Computed values

[transition-state theory on RPBE//r2SCAN+rVV10] Si(100)-(2×1):Cl with one Cl on each dimer atom, etch step (*Si)2SiCl2 + Cl2(g) → (*Si)SiCl3 + *SiCl (Cl2 breaking the Si-Si back bond; once the site has reacted with 1 Cl2), cell area 1.18 nm² (remark: r2SCAN+rVV10 missed its lab check on barriers; a lower path may exist; includes the strain of a crowded layer): log10 of the rate of passing over the activation barrier in s⁻¹ per available site, gas reactant at 1 Torr, 25 °C = -20.4, log10 of the rate of passing over the activation barrier in s⁻¹ per available site, gas reactant at 1 Torr, 250 °C = -10.7, log10 of the rate of passing over the activation barrier in s⁻¹ per available site, gas reactant at 1 Torr, 600 °C = -5.4
[transition-state theory on HSE06-D3(BJ)//r2SCAN+rVV10] SiO2(101) (α-cristobalite) with a surface hydroxyl density of 4.9 nm⁻² in the form of single silanols, etch step (*NH)3SiF + H2O(g) → (*NH)2SiF(OH) + *NH2 (H2O breaking the Si-N back bond; NH in place of three of the site's O neighbours), cell area 1.63 nm² (remark: r2SCAN+rVV10 missed its lab check on barriers): log10 of the rate of passing over the activation barrier in s⁻¹ per available site, gas reactant at 1 Torr, 25 °C = -12.9, log10 of the rate of passing over the activation barrier in s⁻¹ per available site, gas reactant at 1 Torr, 250 °C = -6.7, log10 of the rate of passing over the activation barrier in s⁻¹ per available site, gas reactant at 1 Torr, 600 °C = -3.3, log10 of the rate constant (s⁻¹) from the adsorbed state at 25 °C = -12.9, log10 of the rate constant (s⁻¹) from the adsorbed state at 250 °C = -2.2, log10 of the rate constant (s⁻¹) from the adsorbed state at 600 °C = 3.4